Computed values

r2SCAN+rVV10 run on monoclinic CsCuO2H2(11-1) surface (P21/c) finished: E_surf = 0.24 J/m2
r2SCAN run on rhombohedral Be6Ni12Ba(02-21) surface (R-3m), ISPIN = 1 finished: E_surf = 1.98 J/m2
r2SCAN run on tetragonal Rh4LaCsP4(001) surface (P4/mmm), another termination finished: E_surf = 0.62 J/m2
r2SCAN run on LiPbF3 (Pm-3m), (211) surface finished: E_surf = 0.50 J/m2
r2SCAN run on hexagonal Cu3AcLu2Si3(0001) surface (P-6m2) finished: E_surf = 1.43 J/m2
PBE run on cubic ordered Mg0.5Cd0.5Ag(331) surface (Fm-3m) finished: E_surf = 0.85 J/m2
r2SCAN run on orthorhombic NiSrSi2(111) surface (Cmcm), ISPIN = 1 finished: E_surf = 1.07 J/m2
r2SCAN+rVV10 run on orthorhombic IrLaSb(010) surface (Pnma) finished: E_surf = 1.26 J/m2
r2SCAN run on rhombohedral Al3CoO6(0001) surface (R-3), ISPIN = 1 finished: E_surf = 2.45 J/m2
PBE run on tetragonal GaIr2B2(103) surface (I4/mmm) finished: E_surf = 1.23 J/m2
r2SCAN+rVV10 run on Lu3InSe6 (R-3), (0001) surface finished: E_surf = 0.22 J/m2
PBE run on LiBaPtGe (P21/m), (001) surface finished: E_surf = 0.41 J/m2